Computed values

HSE06 on r²SCAN geometries run on amorphous In-Ga-Zn oxide (In:Ga:Zn = 3:1:1), Ga atom (with a share of the trapped electrons; neighbours O at 1.89, 1.89 and 1.93 Å; nearest metal Ga at 2.45 Å; 4.5 Å from the defect) at interstitial H (charge -1; as a hydroxyl; nearest metals Zn at 2.5 Å, In at 2.6 Å, In at 2.6 Å, Ga at 2.6 Å and In at 2.9 Å) (remark: such values missed their lab check; a learned potential made the glass; metals trap two of the electrons, and in HSE06 such forms are almost never as stable as charge +1; includes a lasting rearrangement of the glass) finished: quadrupole coupling C_Q of ⁷¹Ga = -17.5 MHz, field-gradient asymmetry η = 0.37
r2SCAN run on amorphous In-Ga-Zn-O (In:Ga:Zn = 1:4:1), Ga atom (bonded to 5 O; 3.48 Å from the defect) at an O vacancy holding one H (charge +1; as H on metal; the missing O was bonded to 3 Ga and 1 Zn; nearest metals Ga at 1.8 Å, Ga at 2.0 Å, Ga at 2.4 Å, Zn at 2.6 Å and Ga at 3.6 Å) (remark: such values missed their lab check; a learned potential made the glass) finished: quadrupole coupling C_Q of ⁷¹Ga = 15.3 MHz, field-gradient asymmetry η = 0.87
r²SCAN with semicore states run on amorphous In-Ga oxide (In:Ga = 2:1), Ga atom (bonded to 5 O at 1.85 to 2.06 Å), defect-free, quenched sample 4 (remark: such values missed their lab check; a learned potential made the glass) finished: quadrupole coupling C_Q of ⁷¹Ga = -9.6 MHz
LAK on r²SCAN geometries run on amorphous In-Ga-Zn-O (In:Ga:Zn = 2:3:1), Ga atom (bonded to 4 O at 1.81 to 1.86 Å), quenched sample no. 6, free of defects (remark: such values missed their lab check; a learned potential made the glass) finished: quadrupole coupling C_Q of ⁷¹Ga = -11.1 MHz
HSE06 on r²SCAN geometries run on non-crystalline In-Ga oxide of metal composition In:Ga = 1:5, Ga atom (bonded to 4 O; to 5 O without the defect; 3.90 Å from the defect) at an O vacancy (charge +2; the missing O was bonded to 3 Ga; nearest metals Ga at 1.9 Å, Ga at 2.2 Å, Ga at 2.8 Å, Ga at 3.0 Å and Ga at 3.3 Å) (remark: such values missed their lab check; a learned potential made the glass; includes a lasting rearrangement of the glass) finished: quadrupole coupling C_Q of ⁷¹Ga = 19.9 MHz
LAK on r²SCAN geometries run on amorphous Ga2O3, Ga atom (bonded to 4 O at 1.84 to 1.86 Å) (the lower in coupling of 2 such), defect-free, quenched sample 7 (remark: such values missed their lab check; a learned potential made the glass) finished: quadrupole coupling C_Q of ⁷¹Ga = 10.9 MHz
LAK on r²SCAN geometries run on InGaZnO₄ (amorphous, quench rate = 3 K/ps), Ga atom (bonded to 4 O; to 5 O without the defect; 2.41 Å from the defect) at interstitial H (charge +1; as a hydroxyl; nearest metals Ga at 2.4 Å, Zn at 2.5 Å, In at 2.6 Å, In at 3.1 Å and Zn at 3.1 Å) (remark: such values missed their lab check; a learned potential made the glass) finished: quadrupole coupling C_Q of ⁷¹Ga = 25.6 MHz
r²SCAN with semicore states run on amorphous In-Ga-Zn-O (In:Ga:Zn = 2:1:3), Ga atom (bonded to 4 O at 1.82 to 1.88 Å), quenched sample no. 7, free of defects (remark: such values missed their lab check; a learned potential made the glass) finished: quadrupole coupling C_Q of ⁷¹Ga = -6.9 MHz
LAK on r²SCAN geometries run on non-crystalline Ga-Zn oxide of metal composition Ga:Zn = 1:1, Ga atom (bonded to 4 O; 3.13 Å from the defect) at an O vacancy holding two H (charge +2; as one H on metal and a hydroxyl; the missing O was bonded to 2 Ga and 1 Zn; nearest metals Zn at 1.7 Å, Ga at 1.8 Å, Ga at 3.0 Å, Ga at 3.1 Å and Ga at 3.6 Å) (remark: such values missed their lab check; a learned potential made the glass; includes a lasting rearrangement of the glass) finished: quadrupole coupling C_Q of ⁷¹Ga = -22.6 MHz
r²SCAN with semicore states run on amorphous Ga-Zn oxide (Ga:Zn = 5:1), Ga atom (bonded to 4 O at 1.83 to 1.87 Å) (the 2nd highest in coupling of 3 such), defect-free, quenched sample 4 (remark: such values missed their lab check; a learned potential made the glass) finished: quadrupole coupling C_Q of ⁷¹Ga = 13.8 MHz
r²SCAN with semicore states run on amorphous In-Ga-Zn-O (In:Ga:Zn = 3:2:1), Ga atom (bonded to 5 O at 1.88 to 1.99 Å), quenched sample no. 4, free of defects (remark: such values missed their lab check; a learned potential made the glass) finished: quadrupole coupling C_Q of ⁷¹Ga = 26.8 MHz
r²SCAN with semicore states run on non-crystalline In-Ga oxide of metal composition In:Ga = 1:2, Ga atom (bonded to 4 O at 1.80 to 1.91 Å) (the 2nd highest in coupling of 3 such), quenched sample no. 7, free of defects (remark: such values missed their lab check; a learned potential made the glass) finished: quadrupole coupling C_Q of ⁷¹Ga = 17.0 MHz
HSE06 on r²SCAN geometries run on non-crystalline Ga-Zn oxide of metal composition Ga:Zn = 1:5, Ga atom (bonded to 4 O; 3.68 Å from the defect) at an O vacancy holding one H (charge -1; as H on metal; the missing O was bonded to 1 Ga and 3 Zn; nearest metals Ga at 1.6 Å, Zn at 1.8 Å, Zn at 2.1 Å, Zn at 2.7 Å and Ga at 3.2 Å) (remark: such values missed their lab check; a learned potential made the glass; metals trap two of the electrons, and in HSE06 such forms are almost never as stable as charge +1) finished: quadrupole coupling C_Q of ⁷¹Ga = -11.9 MHz
HSE06 on r²SCAN geometries run on amorphous Ga-Zn oxide (Ga:Zn = 2:1), Ga atom (bonded to 4 O; 3.80 Å from the defect) at an O vacancy (charge 0; the missing O was bonded to 2 Ga and 1 Zn; nearest metals Zn at 1.6 Å, Ga at 1.7 Å, Ga at 2.4 Å, Ga at 3.1 Å and Ga at 3.2 Å) (remark: such values missed their lab check; a learned potential made the glass) finished: quadrupole coupling C_Q of ⁷¹Ga = -7.7 MHz
r2SCAN run on non-crystalline Ga-Zn oxide of metal composition Ga:Zn = 1:2, Ga atom (bonded to 5 O; 3.77 Å from the defect) at an O vacancy with one H 2.6 Å away (charge -1; as H on metal; the missing O was bonded to 4 Zn; the metals nearest to the vacant site are Zn at 1.5 Å, Zn at 1.6 Å, Zn at 1.8 Å, Zn at 2.1 Å and Zn at 3.5 Å) (remark: such values missed their lab check; a learned potential made the glass; metals trap two of the electrons, and in HSE06 such forms are almost never as stable as charge +1) finished: quadrupole coupling C_Q of ⁷¹Ga = 20.4 MHz, field-gradient asymmetry η = 0.69
r2SCAN run on amorphous In-Ga-Zn oxide (In:Ga:Zn = 1:3:2), Ga atom (bonded to 5 O; to 4 O without the defect; 2.81 Å from the defect) at an O vacancy (charge +2; the missing O was bonded to 1 In and 2 Ga; nearest metals In at 2.2 Å, Ga at 2.4 Å, Ga at 2.8 Å, Ga at 2.9 Å and Zn at 3.0 Å) (remark: such values missed their lab check; a learned potential made the glass; the sign means little, as η is near 1) finished: quadrupole coupling C_Q of ⁷¹Ga = 14.0 MHz, field-gradient asymmetry η = 0.95
LAK on r²SCAN geometries run on non-crystalline In-Ga oxide of metal composition In:Ga = 3:1, Ga atom (bonded to 5 O; to 6 O without the defect; 2.10 Å from the defect) at an O vacancy (charge 0; the missing O was bonded to 3 In and 1 Ga; nearest metals In at 1.8 Å, In at 2.0 Å, Ga at 2.1 Å, In at 2.7 Å and Ga at 3.7 Å) (remark: such values missed their lab check; a learned potential made the glass; it may ionize in a larger cell) finished: quadrupole coupling C_Q of ⁷¹Ga = 13.5 MHz
r2SCAN run on non-crystalline In-Ga oxide of metal composition In:Ga = 1:1, Ga atom (bonded to 4 O; 3.15 Å from the defect) at an O vacancy (charge +2; the missing O was bonded to 2 In and 1 Ga; nearest metals In at 2.1 Å, In at 2.7 Å, Ga at 3.0 Å, Ga at 3.0 Å and Ga at 3.2 Å) (remark: such values missed their lab check; a learned potential made the glass; includes a lasting rearrangement of the glass) finished: quadrupole coupling C_Q of ⁷¹Ga = 12.9 MHz, field-gradient asymmetry η = 0.59
LAK on r²SCAN geometries run on amorphous In-Ga-Zn-O (In:Ga:Zn = 1:2:1), Ga atom (bonded to 4 O at 1.83 to 1.88 Å), quenched sample no. 5, free of defects (remark: such values missed their lab check; a learned potential made the glass) finished: quadrupole coupling C_Q of ⁷¹Ga = 17.3 MHz
LAK on r²SCAN geometries run on amorphous In-Ga-Zn-O (In:Ga:Zn = 2:1:1), Ga atom (neighbours O at 1.91, 1.93, 1.95 and 2.05 Å; H at 1.59 Å; nearest metal Ga at 3.00 Å; 1.59 Å from the defect) at an O vacancy holding one H (charge -1; as H on metal; the missing O was bonded to 1 In, 1 Ga and 1 Zn; nearest metals Zn at 1.5 Å, Ga at 1.8 Å, In at 2.0 Å, Ga at 2.7 Å and Zn at 3.5 Å) (remark: such values missed their lab check; a learned potential made the glass; the structure isn't a minimum in HSE06; it may ionize in a larger cell; metals trap two of the electrons, and in HSE06 such forms are almost never as stable as charge +1; the sign means little, as η is near 1) finished: quadrupole coupling C_Q of ⁷¹Ga = -16.0 MHz, field-gradient asymmetry η = 0.91
HSE06 on r²SCAN geometries run on amorphous In-Ga-Zn-O (In:Ga:Zn = 2:1:2), Ga atom (bonded to 4 O; 3.44 Å from the defect) at interstitial H (charge -1; as H on metal; nearest metals Zn at 1.7 Å, Zn at 1.8 Å, In at 3.0 Å, Ga at 3.0 Å and In at 3.2 Å) (remark: such values missed their lab check; a learned potential made the glass; usually not the lowest form at this charge) finished: quadrupole coupling C_Q of ⁷¹Ga = 10.1 MHz
LAK on r²SCAN geometries run on amorphous In-Ga-Zn-O (In:Ga:Zn = 1:1:2), Ga atom (bonded to 5 O at 1.88 to 2.02 Å), quenched sample no. 7, free of defects (remark: such values missed their lab check; a learned potential made the glass) finished: quadrupole coupling C_Q of ⁷¹Ga = 20.2 MHz